Relaxed structures from a DFT study of Nb on Si's site at the 90° Shockley partial in Si (Fd-3m)

They can include metastable forms and reference structures, such as a clean host or a free molecule. Learned potentials proposed many of the starting structures, and made any amorphous part.

The defect in the dipole's cell (NbSi575, charge +1), relaxed in r2SCAN:
576
Lattice="18.8602 -18.9094 0.0129 21.0645 18.9094 -0.0214 0 0 15.3992" pbc="T T T"
Si 21.825 -15.348 0.013
Si 21.737 -12.991 0.012
Si 17.284 -12.209 0.009
Si 23.922 -12.162 0.015
Si 10.547 -9.873 0.008
Si 17.26 -9.843 0.01
Si 23.9 -9.82 0.016
Si 19.488 -9.056 0.013
Si 19.521 -6.697 0.017
Si 26.132 -6.703 0.02
Si 8.262 -5.882 0.005
Si 15.072 -5.9 0.008
Si 21.75 -5.905 0.02
Si 28.34 -5.941 0.045
Si 15.17 -3.533 0.01
Si 21.853 -3.549 0.025
Si 3.678 -2.755 0.01
Si 17.445 -2.76 0.016
Si 24.087 -2.754 0.031
Si 17.74 -0.411 0.024
Si 24.326 -0.402 0.025
Si 1.073 0.397 0.009
Si 19.978 0.4 0.015
Si 20.259 2.749 0.018
Si 7.338 2.792 0
Si 26.991 2.75 0.018
Si 13.745 2.892 0.022
Si 29.33 3.392 0.012
Si 22.506 3.55 0.022
Si 15.956 3.598 0.015
Si 29.359 5.802 0.007
Si 16.021 5.932 0.013
Si 22.618 5.908 0.012
Si 18.229 6.708 0.008
Si 24.861 6.685 0.016
Si 11.649 9.062 -0.003
Si 18.253 9.055 0.003
Si 24.895 9.051 0.004
Si 13.86 9.803 0.027
Si 20.46 9.85 -0.002
Si 27.132 9.829 0.009
Si 20.425 12.205 -0.012
Si 27.106 12.206 -0.005
Si 22.633 12.997 -0.012
Si 28.4 -3.598 0.084
Si 30.606 -2.874 0.141
Si 3.341 -0.397 0.069
Si 7.627 0.429 0.069
Si 26.563 0.427 0.094
Si 13.848 12.13 0.061
Si 13.352 0.61 0.27
Si 31.058 -0.601 0.53
Si 11.136 0.615 1.257
Si 33.27 -0.596 1.591
Si 11.723 -3.425 1.807
Si 10.578 2.867 1.762
Si 16.311 -16.15 1.916
Si 18.514 -15.348 1.929
Si 18.417 -12.991 1.93
Si 25.023 -12.96 1.925
Si 13.893 -12.259 1.927
Si 20.626 -12.201 1.934
Si 13.893 -9.866 1.924
Si 20.597 -9.845 1.936
Si 27.189 -9.822 1.915
Si 16.134 -9.066 1.937
Si 29.407 -9.101 1.934
Si 9.434 -9.043 1.935
Si 22.805 -9.045 1.941
Si 29.41 -6.783 1.948
Si 16.169 -6.689 1.943
Si 22.835 -6.695 1.945
Si 9.438 -6.637 1.925
Si 18.417 -5.911 1.945
Si 25.049 -5.913 1.943
Si 11.691 -5.825 1.867
Si 4.833 -3.533 1.94
Si 33.739 -2.876 1.897
Si 14.062 -2.702 1.915
Si 23.255 0.41 1.947
Si 37.67 0.397 1.855
Si 16.971 2.748 1.944
Si 4.072 2.761 1.928
Si 23.604 2.755 1.947
Si 32.725 3.378 1.905
Si 19.195 3.545 1.946
Si 6.224 3.608 1.904
Si 12.712 3.728 1.926
Si 32.717 5.795 1.906
Si 19.301 5.9 1.935
Si 25.981 5.894 1.943
Si 12.736 6.036 1.935
Si 28.253 6.623 1.948
Si 14.955 6.726 1.939
Si 21.523 6.699 1.937
Si 8.341 6.765 1.867
Si 28.271 9.026 1.93
Si 14.964 9.05 1.946
Si 21.56 9.059 1.926
Si 17.158 9.845 1.926
Si 23.783 9.85 1.926
Si 17.124 12.189 1.916
Si 23.758 12.214 1.917
Si 19.313 12.991 1.911
Si 25.982 13.01 1.919
Si 19.208 15.342 1.892
Si 21.393 16.146 1.898
Si 21.054 18.502 1.892
Si 31.605 -6.028 2.011
Si 25.138 -3.562 1.956
Si 18.521 -3.548 1.952
Si 20.772 -2.753 1.951
Si 27.349 -2.789 1.996
Si 7.057 -2.704 1.951
Si 14.533 -0.374 2.018
Si 21.009 -0.398 1.958
Si 27.583 -0.432 1.986
Si 4.472 0.415 1.991
Si 16.754 0.395 1.975
Si 30.376 2.633 2.009
Si 25.89 3.527 1.962
Si 31.585 -3.707 2.064
Si 6.787 -0.338 2.103
Si 29.799 0.322 2.266
Si 11.235 -0.342 3.466
Si 34.247 0.337 3.6
Si 36.557 -0.416 3.741
Si 9.466 3.682 3.697
Si 15.064 -13.012 3.846
Si 26.09 -9.073 3.847
Si 12.78 -9.031 3.842
Si 12.797 -6.631 3.823
Si 34.816 -3.605 3.845
Si 8.311 -3.387 3.85
Si 10.661 -2.649 3.754
Si 1.081 0.403 3.819
Si 33.985 2.701 3.798
Si 13.685 2.782 3.833
Si 36.208 3.531 3.815
Si 9.45 6.007 3.768
Si 31.611 6.635 3.841
Si 18.244 9.035 3.846
Si 20.449 9.84 3.849
Si 27.155 9.86 3.848
Si 20.419 12.196 3.836
Si 27.15 12.254 3.84
Si 16.025 12.96 3.845
Si 22.624 12.989 3.838
Si 22.517 15.346 3.825
Si 18.107 16.149 3.814
Si 19.639 -16.146 3.854
Si 21.826 -15.344 3.863
Si 21.731 -12.993 3.86
Si 17.287 -12.215 3.854
Si 23.924 -12.196 3.859
Si 10.55 -9.87 3.855
Si 23.89 -9.853 3.861
Si 17.264 -9.85 3.857
Si 19.49 -9.062 3.861
Si 19.524 -6.702 3.865
Si 26.096 -6.746 3.864
Si 28.31 -6.045 3.866
Si 15.06 -5.871 3.867
Si 21.748 -5.905 3.869
Si 8.325 -5.802 3.858
Si 28.337 -3.739 3.89
Si 21.852 -3.55 3.873
Si 15.134 -3.495 3.877
Si 3.653 -2.764 3.853
Si 24.076 -2.757 3.876
Si 17.43 -2.746 3.882
Si 3.319 -0.405 3.855
Si 17.718 -0.396 3.947
Si 24.292 -0.403 3.873
Si 13.432 0.424 3.909
Si 19.983 0.4 3.916
Si 26.506 0.383 3.867
Si 26.987 2.711 3.9
Si 20.269 2.751 3.874
Si 7.292 2.894 3.855
Si 15.905 3.542 3.864
Si 22.517 3.55 3.874
Si 29.359 5.824 3.904
Si 16 5.891 3.86
Si 22.628 5.913 3.862
Si 18.211 6.685 3.857
Si 24.872 6.699 3.863
Si 11.643 6.77 3.857
Si 11.643 9.089 3.865
Si 24.911 9.072 3.852
Si 13.864 9.802 3.873
Si 13.854 12.124 3.895
Si 30.476 -2.888 3.995
Si 29.325 3.425 3.958
Si 7.699 0.603 4.12
Si 29.926 -0.634 4.467
Si 9.903 0.606 5.124
Si 27.747 -0.619 5.564
Si 33.445 -0.425 5.644
Si 10.442 2.85 5.63
Si 11.712 -3.434 5.74
Si 37.684 0.396 5.672
Si 8.355 6.746 5.718
Si 19.218 15.346 5.742
Si 21.092 18.511 5.722
Si 16.298 -16.153 5.766
Si 18.506 -15.356 5.78
Si 18.413 -12.997 5.783
Si 25.021 -12.945 5.798
Si 13.946 -12.203 5.772
Si 20.622 -12.208 5.787
Si 20.59 -9.852 5.789
Si 13.92 -9.828 5.765
Si 27.197 -9.83 5.767
Si 22.798 -9.059 5.786
Si 29.402 -9.067 5.801
Si 9.434 -9.044 5.782
Si 16.156 -9.046 5.781
Si 16.188 -6.679 5.782
Si 22.823 -6.713 5.793
Si 29.406 -6.745 5.809
Si 9.437 -6.643 5.781
Si 31.615 -6.017 5.824
Si 18.434 -5.905 5.791
Si 25.034 -5.942 5.789
Si 11.685 -5.831 5.762
Si 25.101 -3.606 5.8
Si 4.817 -3.548 5.771
Si 18.544 -3.547 5.796
Si 27.309 -2.894 5.796
Si 33.714 -2.791 5.752
Si 7.026 -2.706 5.766
Si 14.022 -2.696 5.824
Si 20.797 -2.749 5.804
Si 21.079 -0.4 5.827
Si 4.305 0.407 5.81
Si 23.324 0.408 5.824
Si 16.955 2.744 5.795
Si 4.073 2.773 5.777
Si 23.607 2.759 5.804
Si 19.187 3.54 5.793
Si 25.88 3.535 5.804
Si 32.866 3.513 5.76
Si 6.231 3.629 5.799
Si 12.656 3.582 5.76
Si 12.703 5.927 5.768
Si 19.297 5.899 5.784
Si 25.978 5.902 5.793
Si 32.789 5.886 5.76
Si 14.921 6.676 5.781
Si 21.522 6.694 5.784
Si 28.235 6.668 5.802
Si 14.951 9.01 5.784
Si 21.558 9.054 5.774
Si 28.263 9.054 5.781
Si 17.15 9.813 5.769
Si 23.781 9.843 5.775
Si 17.132 12.157 5.752
Si 23.752 12.207 5.764
Si 19.313 12.989 5.757
Si 25.974 12.997 5.763
Si 21.404 16.15 5.751
Si 31.596 -3.695 5.86
Si 6.518 -0.373 5.877
Si 16.589 0.404 5.867
Si 30.644 2.687 5.856
Si 14.265 -0.335 5.957
Si 31.267 0.381 6.059
Si 9.809 -0.373 7.31
Si 34.825 -3.637 7.646
Si 10.409 -2.68 7.596
Si 36.722 -0.41 7.635
Si 26.847 0.362 7.577
Si 34.514 0.376 7.555
Si 9.462 3.675 7.59
Si 9.441 5.998 7.646
Si 19.635 -16.148 7.708
Si 21.825 -15.347 7.714
Si 15.076 -12.991 7.704
Si 21.737 -12.99 7.712
Si 17.297 -12.199 7.711
Si 23.922 -12.161 7.715
Si 10.555 -9.857 7.709
Si 17.269 -9.833 7.712
Si 23.902 -9.819 7.714
Si 12.792 -9.048 7.693
Si 19.496 -9.049 7.715
Si 26.11 -9.039 7.693
Si 12.82 -6.663 7.673
Si 19.531 -6.688 7.721
Si 26.135 -6.699 7.711
Si 8.262 -5.881 7.705
Si 15.077 -5.894 7.708
Si 21.763 -5.897 7.722
Si 28.345 -5.934 7.733
Si 28.406 -3.589 7.748
Si 8.185 -3.508 7.694
Si 15.174 -3.529 7.711
Si 21.875 -3.538 7.735
Si 3.678 -2.754 7.711
Si 17.45 -2.756 7.718
Si 24.119 -2.742 7.729
Si 17.75 -0.408 7.732
Si 24.502 -0.404 7.694
Si 1.068 0.397 7.715
Si 19.993 0.399 7.726
Si 20.264 2.749 7.721
Si 27.054 2.722 7.693
Si 34.023 2.713 7.687
Si 7.335 2.792 7.7
Si 13.742 2.892 7.722
Si 29.363 3.444 7.728
Si 22.512 3.548 7.724
Si 15.953 3.6 7.715
Si 36.231 3.553 7.686
Si 29.374 5.841 7.711
Si 16.019 5.933 7.711
Si 22.62 5.907 7.713
Si 11.644 6.741 7.689
Si 18.227 6.71 7.707
Si 24.863 6.685 7.716
Si 31.62 6.653 7.686
Si 11.647 9.065 7.697
Si 18.252 9.056 7.7
Si 24.896 9.052 7.704
Si 13.866 9.788 7.706
Si 27.131 9.833 7.708
Si 20.458 9.853 7.697
Si 13.862 12.109 7.71
Si 20.425 12.208 7.687
Si 27.105 12.209 7.694
Si 16.038 12.935 7.669
Si 22.632 13.001 7.689
Si 22.534 15.359 7.681
Si 18.116 16.136 7.666
Si 30.621 -2.881 7.819
Si 3.338 -0.396 7.772
Si 7.622 0.428 7.767
Si 13.346 0.611 7.97
Si 31.148 -0.621 8.195
Si 11.13 0.615 8.957
Si 33.324 -0.61 9.303
Si 11.721 -3.423 9.506
Si 10.576 2.867 9.462
Si 16.318 -16.146 9.628
Si 18.521 -15.344 9.635
Si 18.423 -12.986 9.635
Si 25.024 -12.956 9.625
Si 13.908 -12.244 9.629
Si 20.632 -12.194 9.636
Si 13.901 -9.854 9.625
Si 20.605 -9.837 9.638
Si 27.192 -9.817 9.614
Si 16.14 -9.058 9.639
Si 29.406 -9.094 9.639
Si 9.436 -9.038 9.636
Si 22.816 -9.035 9.642
Si 29.423 -6.768 9.633
Si 16.175 -6.682 9.644
Si 22.85 -6.683 9.648
Si 9.438 -6.634 9.626
Si 18.423 -5.905 9.646
Si 25.075 -5.901 9.643
Si 11.691 -5.823 9.568
Si 4.832 -3.532 9.641
Si 33.769 -2.899 9.586
Si 14.06 -2.702 9.613
Si 20.782 -2.747 9.649
Si 21.074 -0.398 9.645
Si 23.36 0.398 9.611
Si 37.688 0.401 9.598
Si 23.629 2.749 9.637
Si 4.073 2.764 9.629
Si 16.968 2.752 9.644
Si 32.767 3.417 9.611
Si 19.193 3.548 9.643
Si 25.918 3.501 9.634
Si 6.224 3.61 9.605
Si 12.71 3.727 9.626
Si 32.734 5.823 9.609
Si 19.299 5.903 9.634
Si 25.994 5.879 9.629
Si 12.736 6.035 9.635
Si 28.256 6.637 9.649
Si 14.954 6.728 9.637
Si 21.522 6.701 9.634
Si 8.343 6.768 9.568
Si 28.271 9.035 9.63
Si 14.964 9.052 9.64
Si 21.558 9.061 9.625
Si 17.159 9.843 9.624
Si 23.782 9.851 9.625
Si 17.126 12.185 9.613
Si 23.757 12.216 9.617
Si 19.314 12.99 9.612
Si 25.981 13.011 9.62
Si 19.211 15.34 9.598
Si 21.395 16.147 9.605
Si 21.066 18.505 9.614
Si 31.642 -6.098 9.671
Si 31.635 -3.799 9.69
Si 18.528 -3.542 9.653
Si 25.158 -3.548 9.671
Si 27.388 -2.77 9.684
Si 7.057 -2.704 9.652
Si 14.529 -0.374 9.715
Si 27.654 -0.408 9.664
Si 4.471 0.416 9.693
Si 16.748 0.399 9.672
Si 30.44 2.687 9.707
Si 6.786 -0.338 9.803
Si 30.092 0.35 9.974
Si 11.233 -0.342 11.165
Si 34.193 0.31 11.355
Si 9.467 3.683 11.397
Si 12.779 -9.031 11.543
Si 26.12 -9.039 11.549
Si 12.795 -6.631 11.523
Si 10.66 -2.649 11.454
Si 36.528 -0.421 11.463
Si 1.093 0.408 11.533
Si 33.974 2.685 11.515
Si 13.685 2.781 11.532
Si 36.199 3.523 11.522
Si 9.451 6.007 11.468
Si 31.608 6.636 11.544
Si 24.876 6.69 11.55
Si 18.242 9.037 11.548
Si 24.913 9.066 11.545
Si 20.448 9.84 11.55
Si 27.154 9.861 11.55
Si 20.417 12.196 11.539
Si 27.149 12.254 11.54
Si 16.03 12.95 11.546
Si 22.622 12.988 11.539
Si 22.517 15.344 11.53
Si 18.104 16.147 11.518
Si 19.647 -16.14 11.559
Si 21.834 -15.334 11.565
Si 15.058 -13.018 11.55
Si 21.742 -12.98 11.561
Si 17.284 -12.217 11.557
Si 23.937 -12.177 11.56
Si 10.55 -9.869 11.557
Si 17.263 -9.852 11.559
Si 23.911 -9.826 11.563
Si 19.491 -9.061 11.562
Si 19.527 -6.702 11.565
Si 26.141 -6.692 11.569
Si 28.382 -5.994 11.579
Si 15.058 -5.871 11.566
Si 21.754 -5.903 11.569
Si 8.325 -5.802 11.559
Si 28.411 -3.645 11.627
Si 34.815 -3.618 11.552
Si 15.131 -3.494 11.575
Si 21.851 -3.549 11.574
Si 8.311 -3.387 11.55
Si 30.743 -2.892 11.637
Si 3.653 -2.764 11.556
Si 24.08 -2.753 11.58
Si 17.426 -2.744 11.576
Si 3.327 -0.404 11.562
Si 17.724 -0.395 11.631
Si 24.338 -0.408 11.579
Si 13.43 0.424 11.607
Si 19.995 0.4 11.587
Si 26.569 0.401 11.594
Si 27.006 2.732 11.596
Si 20.272 2.751 11.565
Si 7.293 2.894 11.556
Si 15.903 3.548 11.563
Si 22.522 3.547 11.557
Si 29.358 5.827 11.598
Si 15.997 5.898 11.562
Si 22.63 5.91 11.554
Si 18.21 6.687 11.557
Si 11.644 6.769 11.556
Si 11.646 9.089 11.564
Si 13.869 9.795 11.575
Si 13.862 12.112 11.598
Si 29.34 3.431 11.66
Nb 29.056 -1.07 11.782
Si 7.701 0.604 11.819
Si 9.904 0.607 12.824
Si 33.201 -0.464 13.33
Si 10.444 2.85 13.33
Si 11.712 -3.435 13.439
Si 37.672 0.391 13.376
Si 8.357 6.748 13.418
Si 19.211 15.344 13.447
Si 21.085 18.511 13.425
Si 16.293 -16.158 13.469
Si 18.503 -15.356 13.481
Si 18.413 -12.997 13.484
Si 25.023 -12.942 13.498
Si 13.918 -12.232 13.473
Si 20.624 -12.204 13.487
Si 13.906 -9.849 13.465
Si 20.595 -9.847 13.488
Si 27.199 -9.828 13.47
Si 16.144 -9.059 13.48
Si 29.403 -9.069 13.497
Si 9.432 -9.047 13.483
Si 22.806 -9.049 13.487
Si 16.179 -6.689 13.48
Si 22.834 -6.7 13.493
Si 29.42 -6.743 13.533
Si 9.436 -6.645 13.481
Si 31.632 -6.048 13.543
Si 18.426 -5.911 13.487
Si 25.053 -5.923 13.495
Si 11.684 -5.832 13.462
Si 18.532 -3.552 13.49
Si 25.117 -3.581 13.497
Si 4.818 -3.55 13.472
Si 20.782 -2.751 13.498
Si 33.709 -2.791 13.453
Si 7.028 -2.707 13.466
Si 14.021 -2.697 13.523
Si 21.058 -0.401 13.504
Si 4.314 0.409 13.512
Si 23.292 0.416 13.499
Si 30.579 2.547 13.533
Si 16.956 2.745 13.491
Si 4.077 2.775 13.477
Si 23.597 2.764 13.494
Si 32.8 3.449 13.461
Si 19.189 3.539 13.486
Si 25.868 3.542 13.498
Si 6.234 3.632 13.499
Si 12.658 3.581 13.459
Si 32.756 5.838 13.461
Si 12.705 5.926 13.467
Si 19.298 5.898 13.481
Si 25.973 5.906 13.487
Si 14.921 6.683 13.488
Si 21.524 6.691 13.479
Si 28.234 6.661 13.501
Si 14.947 9.02 13.499
Si 28.262 9.049 13.481
Si 21.558 9.051 13.472
Si 17.15 9.814 13.473
Si 23.783 9.838 13.471
Si 17.126 12.156 13.462
Si 23.753 12.202 13.462
Si 19.309 12.988 13.461
Si 25.974 12.995 13.464
Si 21.398 16.149 13.452
Si 31.608 -3.74 13.601
Si 27.33 -2.824 13.557
Si 27.572 -0.462 13.622
Si 6.524 -0.373 13.578
Si 30.841 0.129 13.59
Si 16.591 0.404 13.555
Si 14.267 -0.336 13.652
Si 9.813 -0.373 15.01
Si 34.405 0.345 15.192
Si 10.411 -2.681 15.296
Si 36.647 -0.414 15.305
Si 9.463 3.675 15.289
Si 9.442 5.998 15.345
Si 19.636 -16.149 15.405
Si 15.06 -13.008 15.401
Si 12.783 -9.059 15.392
Si 26.107 -9.041 15.395
Si 12.815 -6.672 15.372
Si 34.804 -3.632 15.364
Si 8.186 -3.508 15.394
Si 33.988 2.687 15.377
Si 36.202 3.536 15.381
Si 31.601 6.63 15.385
Si 11.646 6.739 15.385
Si 16.028 12.941 15.378
Si 22.534 15.356 15.378
Si 18.097 16.138 15.364
